Q: What does LAK give for orthorhombic In2NSb in #26 (remark: doubtful: it includes the strain energy of another functional's geometry)?
A: The E_form is 0.02 eV per atom.